Computed values

1. CaYBiSe4 (#10): DFT-HSE06 theoretical band gap 1.68 eV
2. KBaBO3 (#12): DFT-HSE06 theoretical band gap 5.26 eV